Calculated properties

Calculations on neutral antisite As on the Sn sublattice (As(Sn)) in CdSnAs2 in P-4m2 (vs. pure elements, 32 atoms/cell) with LDA (remark: doubtful) yield a formation energy of 1.06 eV.
With PBEsol+SOC, we obtain for CoPt4 in I4/m a magnetic moment per atom of 0.55 μ_B/atom.
Calculations on a sheet of BiIn3Sb2Te9 in Cm (2 layers) with HSE06+D3(BJ) (remark: doubtful) yield an IP of 5.43 eV.
With MS0, we obtain for a neutral Ga vacancy in BaGaGeH in P3m1 (36-atom cell) a theoretical HOMO-LUMO gap of 0.000 eV.
With BEEF-vdW, we obtain for Sn substituting for Ta (site 2 of 2) in 4Hb-TaS2 in P63/mmc (1 in 12) a density of states N(E) averaged over approximately E_F ± 0.4 eV of 0.526 states/eV per atom.
Calculations on Sc5Sb3S in P63/mcm with PBEsol yield a density of states N(E) averaged over approximately E_F ± 0.4 eV of 0.702 states/eV per atom, an arithmetic mean of the Voigt and Reuss shear moduli of 56.89 GPa, a Young's modulus (Voigt–Reuss–Hill average) of 140.6 GPa, an elastic tensor component C11 of 186.4 GPa, an elastic tensor component C12 of 60.27 GPa and an elastic tensor component C13 of 43.54 GPa.
Calculations on a Sc atom occupying a Hf lattice site (Sc(Hf)) (next to 2 Au, 6 Hf and 5 Zn) in Hf4AuZn3 in Pmm2 (substituted fraction x = 1/16) with r2SCAN yield a density of states N(E) averaged over approximately E_F ± 0.4 eV of 0.784 states/eV per atom.
With HSE06, we obtain for a neutral Sb vacancy (site 2 of 4) in In3Ga4Sb7 in I-4m2 (28-atom cell, from the pure elements) (remark: doubtful: it includes the strain energy of another functional's geometry) a formation energy of 2.67 eV.
With PET-OMat-S (machine-learned potential), we obtain for YS2 in C2/m an arithmetic mean of the Voigt and Reuss shear moduli of 28.83 GPa, a Young's modulus (Voigt–Reuss–Hill average) of 75.91 GPa, a VRH Poisson's ratio of 0.317, a speed of sound (longitudinal, polycrystalline) of 5.409 km/s, a v_t (polycrystal) of 2.802 km/s and a Debye temperature derived from elastic moduli of 328.0 K.
Calculations on a (11-20) slab of Cd2Zn3STe4 in R3m (4.3 Å thick layer) with HISS yield a theoretical VBM–CBM gap of 3.45 eV.
With r2SCAN, we obtain for a (100) slab of SrAl2Te4 in I422 (4.1 Å thick layer) an IP of 5.62 eV.
Calculations on ZrCu9In2 in R-3m with r2SCAN yield an a of 4.908 angstrom and a unit-cell parameter c of 24.18 angstrom.
Calculations on TiTa5Pt2 in P-4m2 with PBEsol yield a theoretical VBM–CBM gap of 0.00 eV.
With HSE06, we obtain for a neutral La vacancy (next to 8 Si and 4 Zn) in LaZnSi in I-4m2 (30-atom cell, from the pure elements) (remark: doubtful: it includes the strain energy of another functional's geometry) a formation energy of 4.56 eV.
Calculations on a (101) slab of MnAl in P4/mmm (8.5 Å thick layer) with HSE06 yield a density of states N(E) averaged over approximately E_F ± 0.2 eV of 0.374 states/eV per atom, a spin polarization near the Fermi level of -22.23 % and a maximum atom-resolved spin moment of 3.905 μB.
With r2SCAN, we obtain for FrHPo in Amm2 an a of 6.611 angstrom, a b-axis lattice constant of 6.406 angstrom, a unit-cell parameter c of 11.19 angstrom, a theoretical density of 6.070 g/cm3, an avg. NN distance r_NN of 2.466 angstrom and a closest atom–atom distance of 0.752 angstrom.